First-principles data

Q: What does detailed balance with unit sticking on RPBE//rev-vdW-DF2 give for Al(CH3)I2 on the Al/Cu-terminated η2-CuAl(001) surface, with a the longest and b the shortest cell axis (remark: the same calculation in rev-vdW-DF2 missed its lab check on binding energies)?
A: The common logarithm of the desorption rate coefficient k_des in s⁻¹ at 200 °C is 4.6, the common logarithm of the desorption rate coefficient k_des in s⁻¹ at 300 °C is 6.8 and the common logarithm of the desorption rate coefficient k_des in s⁻¹ at 400 °C is 8.4.

Task: estimate the DD-r²SCAN result for a W-site vacancy (V_W) in 2H-tungsten(IV) selenide (space group P63/mmc) (overall spin moment 2 μB when the defect charge is 0, 3 μB when it is -1, metastable arrangement when it is 0) (remark: the spin is unsure; such values missed their lab check).
Answer: relaxation energy in charge state 0, from the equilibrium geometry of charge state -1 0.09 eV, Huang-Rhys parameter for charge state 0, from the relaxed geometry of charge state -1 9.8, effective phonon energy ħΩ in charge state 0, along the 0/-1 configuration coordinate 9 meV, relaxation energy in charge state -1, from the equilibrium geometry of charge state 0 0.08 eV, Huang-Rhys parameter for charge state -1, from the relaxed geometry of charge state 0 8.3 and effective phonon energy ħΩ in charge state -1, along the 0/-1 configuration coordinate 9 meV

Q: What does HSE06 ΔSCF on r²SCAN+rVV10 geometries give for a Ga atom (in CH3Ga; bonded to C, and to 3 O of the surface) of the adsorbed product of the step O-H* + O-GaMe2* → (O)2GaMe* + CH4 (earlier: GaMe3 binds at O-H and loses Me as CH4) on hydroxylated α-Al2O3(0001), with 15.3 bridging OH per nm² (coverage 0.73 per nm²) (remark: its lab check passed, but had no case like this; its calibration, in a metal, may not carry over; the product may have lower forms)?
A: The BE(Ga 2p3/2) relative to E_vac of the surface prior to adsorption (single-line experimental calibration) is 1121.25 eV.

Task: estimate the PBEsol on r²SCAN geometries result for Mn impurity in trinickel silicide (space group Pm-3m) (Δμi ≤ 0 and vacancy E_f ≥ 0 as the only bounds on the rich limits, no limits from other compounds) (remark: not checked against measurements).
Answer: activation energy for interstitial diffusion at equilibrium under Ni-rich conditions, referenced to the most stable site 4.62 eV and activation energy for interstitial diffusion at equilibrium under Si-rich conditions, referenced to the most stable site 4.88 eV

Q: What does r2SCAN meta-GGA give for the W–Y complex (W_Hf–Y_Hf) in baddeleyite-type hafnium(IV) oxide (global-minimum configuration found for each charge state) (remark: not checked against measurements)?
A: The V_rel (q = -1, EF = VBM) is 5.5 Å^3 and the charge-state -1 relaxation volume, Fermi level pinned to the conduction band edge is 4.7 Å^3.

Q: What does DFT (PBEsol) give for an unsupported 2.38-nm-thick nanosheet with (0001) faces, made of cobalt metal (space group P63/mmc) (at 300 K, for charge transport in the [1-100] direction in a slab of 12 atomic planes) (remark: not checked against measurements)?
A: The ballistic conductance divided by width (Gb/W) is 34.1 G₀/nm, the ballistic conductance normalised to cross-sectional area is 1.11 ×10¹⁵ S/m², the area-normalized ballistic conductance relative to bulk is 1.02, the conductivity ratio σ/σ_bulk assuming equal, constant relaxation times is 1.04 and the ratio of majority-spin to total ballistic conductance is 42 %.

Q: What does optB88-vdW//rev-vdW-DF2 give for the reaction Cu(cod)* → Cu(cyclo[CH2CH2CHCHCH2CHCHCH])* + H* on Al/Cu-terminated θ-CuAl2(101) (cod: 1,5-cyclooctadiene) (remark: the same calculation in rev-vdW-DF2 missed its lab check)?
A: The intrinsic activation energy of the surface step, from the adsorbed reactant is 0.98 eV.

Q: What does HISS give for C-site O (O_C) in zinc-blende carborundum (net spin moment: 0 μB for charge +2, 1 μB for charge +1) (remark: such values missed their lab check)?
A: The relaxation energy in charge state +2, from the equilibrium geometry of charge state +1 is 0.12 eV, the Huang-Rhys parameter for charge state +2, from the relaxed geometry of charge state +1 is 1.1, the effective phonon energy ħΩ in charge state +2, along the +2/+1 configuration coordinate is 85 meV, the relaxation energy in charge state +1, from the equilibrium geometry of charge state +2 is 0.12 eV, the Huang-Rhys parameter for charge state +1, from the relaxed geometry of charge state +2 is 1.1 and the effective phonon energy ħΩ in charge state +1, along the +2/+1 configuration coordinate is 83 meV.

Q: What does DFT (PBEsol) give for Si substituting for Ru at the Σ3 (112)[1-10] symmetric tilt grain boundary in CsCl-type RuAl (1.15 at/nm² of solute) (remark: not checked against measurements)?
A: The segregation energy from the same sort of site in bulk RuAl (negative if bound) at the most stable site is -0.78 eV.

Q: What does r2SCAN meta-GGA give for an O atom (bonded to 1 In, 1 Ga and 2 Zn; 2.13 Å from the defect) at an O vacancy holding two H (charge +2; as one H on metal and a hydroxyl; the missing O was bonded to 4 Zn; nearest metals Zn at 1.9 Å, Zn at 1.9 Å, Zn at 2.0 Å, Zn at 2.0 Å and Ga at 3.6 Å) in amorphous In-Ga-Zn oxide (In:Ga:Zn = 5:1:6) (remark: not checked against measurements; a learned potential made the glass; without the cell's charged background, about 0.2 eV higher per unit of positive charge; with the core hole its sign may differ)?
A: The initial-state O 1s core-level binding energy shift relative to the O average in the defect-free film is 0.59 eV and the initial-state contribution to the O 1s binding energy shift, referenced to the same atom with no defect present is 0.14 eV.

Task: estimate the r2SCAN meta-GGA result for an O atom (bonded to 4 In; 3.99 Å from the defect) at interstitial H (charge -1; as a hydroxyl; nearest metals Zn at 2.5 Å, Zn at 2.5 Å, In at 2.6 Å, In at 2.9 Å and In at 3.1 Å) in amorphous In-Zn oxide (In:Zn = 1:1) (remark: not checked against measurements; a learned potential made the glass; it may ionize in a larger cell; metals trap two of the electrons, and in HSE06 such forms are almost never as stable as charge +1; includes a lasting rearrangement of the glass; without the cell's charged background, about 0.2 eV higher per unit of positive charge; with the core hole its sign may differ).
Answer: initial-state O 1s core-level binding energy shift relative to the O average in the defect-free film 0.19 eV and initial-state contribution to the O 1s binding energy shift, referenced to the same atom with no defect present -0.06 eV

Q: What does HSE06+D3(BJ)//r²SCAN+rVV10 give for gold cluster (n = 2) on a monolayer MoSe2 support (no chemical reaction with the support) (remark: the same calculation in r2SCAN+rVV10 missed its lab check)?
A: The relative energy of the upright or heaped isomer with respect to the flat-lying isomer is -0.16 eV.

Task: estimate the r²SCAN with HSE06 band edges result for Zn-site Ti (Ti_Zn) in ordered ZnSe0.25S0.75 (space group P-43m) (ordered phase of the alloy, optimal growth conditions for incorporation, chemical potentials of -1.58 eV (Ti) and -0.23 eV (Zn) relative to their elemental references) (remark: not checked against measurements).
Answer: defect formation energy of the +2 charge state for EF at the valence band edge -1.29 eV, defect formation energy of the +1 charge state for EF at the valence band edge -0.41 eV, defect formation energy of the 0 charge state for EF at the valence band edge 1.40 eV, defect formation energy of the -1 charge state for EF at the valence band edge 5.07 eV, defect formation energy of the -2 charge state for EF at the valence band edge 8.18 eV and formation energy with the Fermi level at midgap 1.11 eV

Q: What does ωB97M-V//ωB97X-D3(BJ) give for gaseous Sc(OiPr)2 (name: diisopropoxoscandium) (remark: not checked against measurements)?
A: The adiabatic electron affinity Eea is 0.69 eV.

Q: What does r²SCAN+rVV10 give for a silicon dangling bond backed by two Si and one Ge near the interface of HfO2/SiO2 on Si0.5Ge0.5(001) biaxially strained to Si (0.5 Å into the Si0.5Ge0.5 from interface 1, the upper (001) face of Si0.5Ge0.5 against SiO2, total charge 0, reaction: Si• + H2 → Si-H + H) (remark: one path at one site in one model; the bonds that change differ from those named; the same calculation in HSE06 missed its lab check)?
A: The reaction energy ΔEr with non-interacting reactants and non-interacting products is 1.18 eV.

Task: estimate the harmonic transition-state theory on optB88-vdW//rev-vdW-DF2 result for the decomposition step of surface-bound cyclic CH2CH2CH2CH2CH2CH2CH2CH2 to cyclic CH2CH2CH2CH2CH2CH2CH2CH plus adsorbed H on Pt(111) (remark: the same calculation in rev-vdW-DF2 missed its lab check on barriers).
Answer: log10 of the rate constant of the forward reaction in s⁻¹ at 200 °C 4.9, log10 of the rate constant of the forward reaction in s⁻¹ at 300 °C 6.3, log10 of the rate constant of the forward reaction in s⁻¹ at 400 °C 7.2, log10 of the reverse rate constant in s⁻¹ at 300 °C, per site at unit coverages 6.3 and log10 of the reactive sticking coefficient at 300 °C -1.7